compound & space group & case & measured & theory & theoretical band gap [eV] \\
\hline
SiGe & P-6m2 & (0001) surface, 19.3 Å film, hydrogen-capped & Si0.5Ge0.5 (alloy, amorphous): optical gap = 1.45 eV (film, hydrogenated a-Si,Ge:H, about 50 at.% Ge, glow discharge, Tauc plot) & r²SCAN & 0.77 \\
Cd₄ZrTiO₈ & P222₁ & - & - & HSE & 3.33 \\
BaPd₂GaSb & P4/nmm & (100)-oriented surface, 4.6 Å film & - & HSE & 0.00 \\
Nb2Co3Cu & Ama2 & - & - & GGA-PBEsol & 0.00 \\
Cs₂CuBrCl₆ & I4/mmm & - & - & r2SCAN+D3(BJ) & 0.78 \\
RuRh₂Pt₆ & C2/m & - & - & HSE & 0.00 \\
ordered TaSe₁.₅S₁.₅ & Pm & - & - & r2SCAN+D3(BJ) & 0.00 \\
TiNb10 & C2/m & (001) surface, 12.3 Å film & - & HSE & 0.00 \\
ZrRhAu & I4mm & (100)-oriented surface, 8.5 Å film & - & HSE & 0.00 \\
Ba4TeSI2 & Cmmm & - & - & SG4 & 0.00 \\
SrCa₅SeTe₅ & Cm & - & - & HSE & 2.38 \\
ordered Ga₀.₇₅Al₀.₂₅As & Fmm2 & - & Ga0.75Al0.25As (alloy, F-43m): band gap = 1.81 eV (film, 300 K, direct, reflectivity) & DD-PBE0 & 1.35 \\
Au6CuIn2 & P42/mnm & (110) surface, 12.5 Å film & - & HSE & 0.00 \\
AuClF & C2/c & - & - & r2SCAN+D3(BJ) & 0.00 \\
Sc₂ZrNiAu₂Al₃ & - & thin (010)-oriented layer, about 12 Å thick ({10-10} on the underlying hexagonal axes), with Ag for the outermost Au & - & GGA-PBEsol & 0.00 \\
Pd2Al & Pnma & (001) surface, 3.9 Å film & - & HSE & 0.00 \\
InGaTe5 & Cmc21 & - & - & HSE06+D3 & 1.34 \\
MgTi₂C & R3̄m & (112̄0)-oriented surface, 7.7 Å film & - & HSE & 0.00 \\
V₅CoPt₄ & P4/mmm & - & - & HSE & 0.00 \\
In₅Bi & R32 & - & - & HSE & 0.00 \\
CaPbSn₂O₆ & P4/mmm & - & - & HSE06@PBE & 3.39 \\
Sc₅Au₄In & P4/mmm & (101)-oriented surface, 6.6 Å film & - & LDA & 0.00 \\
Ti₄AlSiC₂ & P6̄m2 & - & - & HSE & 0.00 \\
BiNO4 & Aem2 & sheet, 1 layer & - & LDA & 2.67 \\